With HSE06, we obtain for CuGa3P2Te2 in P-4m2 a calculated band gap of 1.1 eV.

With optB88-vdW, we obtain for Nb2Mo in I4/mmm (remark: doubtful: it includes the strain energy of another functional's geometry) a formation energy of -0.1 eV per atom.